First-principles data

According to harmonic transition-state theory on r²SCAN+rVV10//rev-vdW-DF2, SiHI* → SiH* + I* on the Si-terminated CoSi2(111) surface (remark: the same calculation in rev-vdW-DF2 missed its lab check on barriers) has a log₁₀ of the forward rate constant kf (s⁻¹) at 200 °C of 9.6, a log₁₀ of the forward rate constant kf (s⁻¹) at 300 °C of 10.2, a log₁₀ of the forward rate constant kf (s⁻¹) at 400 °C of 10.6 and a log10 of the reverse rate constant in s⁻¹ at 300 °C, per site at unit coverages of 5.0.
According to harmonic transition-state theory on r²SCAN+rVV10//rev-vdW-DF2, the surface reaction HCN_ads → CH_ads + N_ads on NiAl(110), Al/Ni termination (remark: the same calculation in rev-vdW-DF2 missed its lab check on barriers) has a log₁₀ of the forward rate constant kf (s⁻¹) at 200 °C of -2.2, a log₁₀ of the forward rate constant kf (s⁻¹) at 300 °C of 0.4, a log₁₀ of the forward rate constant kf (s⁻¹) at 400 °C of 2.3, a log10 of the reverse rate constant in s⁻¹ at 300 °C, per site at unit coverages of -1.0 and a log10 of the reaction probability per incident gas molecule at 300 °C of -3.4.
According to harmonic transition-state theory on RPBE//rev-vdW-DF2, the reaction CH3CH(CH3)NC(CH3)(O)NCH(CH3)CH3* → iPr-amd* + O* on Co(0001) (iPr-amd: N,N'-diisopropylacetamidinate) has a log₁₀ of the forward rate constant kf (s⁻¹) at 200 °C of 12.7, a log₁₀ of the forward rate constant kf (s⁻¹) at 300 °C of 12.8, a log₁₀ of the forward rate constant kf (s⁻¹) at 400 °C of 13.0 and a log10 of the reverse rate constant in s⁻¹ at 300 °C, per site at unit coverages of -2.5.
According to harmonic transition-state theory on RPBE//rev-vdW-DF2, the rearrangement of adsorbed Ta(NH2)I3 to adsorbed Ta(HI)(NH)I2 on the N-terminated (10-11) surface of ε-TaN (remark: the barrier may be far too high, as the path may not begin at the reactant's lowest pose; only an estimate, as no saddle converged) has a log₁₀ of the forward rate constant kf (s⁻¹) at 200 °C of -1.8, a log₁₀ of the forward rate constant kf (s⁻¹) at 300 °C of 0.9, a log₁₀ of the forward rate constant kf (s⁻¹) at 400 °C of 2.8 and a log₁₀ of the backward rate constant kb (s⁻¹) at 300 °C of 11.9.
At the harmonic transition-state theory on RPBE//rev-vdW-DF2 level, the step in which adsorbed CH2CCC and adsorbed O react to give adsorbed CHCCC and adsorbed OH on Ru(0001) shows a log10 of the forward rate constant in s⁻¹ at 200 °C, per site at unit coverages of -4.4, a log10 of the forward rate constant in s⁻¹ at 300 °C, per site at unit coverages of -1.3, a log10 of the forward rate constant in s⁻¹ at 400 °C, per site at unit coverages of 1.0 and a log10 of the reverse rate constant in s⁻¹ at 300 °C, per site at unit coverages of 3.5.
At the harmonic transition-state theory on r²SCAN+rVV10//rev-vdW-DF2 level, the C–H activation step 1,3-CHD(ad) → c-CH2CHCHCHCHCH(ad) + H(ad) on iridium (211) (chd: 1,3-cyclohexadiene) (remark: the same calculation in rev-vdW-DF2 missed its lab check on barriers) shows a log₁₀ of the forward rate constant kf (s⁻¹) at 200 °C of 8.9, a log₁₀ of the forward rate constant kf (s⁻¹) at 300 °C of 9.6, a log₁₀ of the forward rate constant kf (s⁻¹) at 400 °C of 10.1, a log10 of the reverse rate constant in s⁻¹ at 300 °C, per site at unit coverages of 3.6 and a log10 of the reaction probability per incident gas molecule at 300 °C of 0.0.
At the harmonic transition-state theory on RPBE//rev-vdW-DF2 level, the reaction Mo((CH3)3CNH2)((CH3)3CN)(NH2)* → Mo((CH3)3CN)(NH2)* + (CH3)3CNH2* on Mo/N-terminated β-Mo2N(001) (remark: the saddle is mainly another motion than the bond's breaking) shows a log₁₀ of the forward rate constant kf (s⁻¹) at 200 °C of 10.1, a log₁₀ of the forward rate constant kf (s⁻¹) at 300 °C of 10.8 and a log₁₀ of the forward rate constant kf (s⁻¹) at 400 °C of 11.4.
According to harmonic transition-state theory on rev-vdW-DF2, the reaction CH3CCH2* → CH2CCH2* + H* on Ni-terminated δ-Ni2Si(100) (axes b < a < c) (remark: this method missed its lab check on barriers) has a log₁₀ of the forward rate constant kf (s⁻¹) at 200 °C of 4.8, a log₁₀ of the forward rate constant kf (s⁻¹) at 300 °C of 6.2, a log₁₀ of the forward rate constant kf (s⁻¹) at 400 °C of 7.2 and a log10 of the reverse rate constant in s⁻¹ at 300 °C, per site at unit coverages of 8.0.
At the harmonic transition-state theory on rev-vdW-DF2 level, the reaction Al(hfac)(CH3)* → Al(hfac)* + CH3* on Rh(211) (hfac: hexafluoroacetylacetonate) (remark: this method missed its lab check on barriers) shows a log₁₀ of the forward rate constant kf (s⁻¹) at 200 °C of 12.7, a log₁₀ of the forward rate constant kf (s⁻¹) at 300 °C of 12.7, a log₁₀ of the forward rate constant kf (s⁻¹) at 400 °C of 12.8 and a log10 of the reverse rate constant in s⁻¹ at 300 °C, per site at unit coverages of 8.3.
According to harmonic transition-state theory on r²SCAN+rVV10//rev-vdW-DF2, CCCCC* → CCCC* + C* on Co/Si-terminated CoSi(100) (remark: the same calculation in rev-vdW-DF2 missed its lab check on barriers; the saddle has no imaginary mode on a rigid slab; the barrier may be too low, as DFT didn't follow the whole path; the slab's lower magnetic state isn't used) has a log₁₀ of the forward rate constant kf (s⁻¹) at 200 °C of -1.3, a log₁₀ of the forward rate constant kf (s⁻¹) at 300 °C of 1.2 and a log₁₀ of the forward rate constant kf (s⁻¹) at 400 °C of 3.0.
At the harmonic transition-state theory on optB88-vdW//rev-vdW-DF2 level, the surface reaction CNH2_ads → CNH_ads + H_ads on CoAl(110), Al/Co termination (remark: the same calculation in rev-vdW-DF2 missed its lab check on barriers) shows a log₁₀ of the forward rate constant kf (s⁻¹) at 200 °C of -0.8, a log₁₀ of the forward rate constant kf (s⁻¹) at 300 °C of 1.7, a log₁₀ of the forward rate constant kf (s⁻¹) at 400 °C of 3.4 and a log10 of the reverse rate constant in s⁻¹ at 300 °C, per site at unit coverages of 0.2.
According to harmonic transition-state theory on r²SCAN+rVV10//rev-vdW-DF2, the reaction TiF4* + Si* → TiF3* + SiF* on Si-terminated C49-TiSi2(021) (axes a < c < b) (remark: the same calculation in rev-vdW-DF2 missed its lab check on barriers; DFT didn't follow the whole path) has a log10 of the forward rate constant in s⁻¹ at 200 °C, per site at unit coverages of 9.7, a log10 of the forward rate constant in s⁻¹ at 300 °C, per site at unit coverages of 10.0 and a log10 of the forward rate constant in s⁻¹ at 400 °C, per site at unit coverages of 10.3.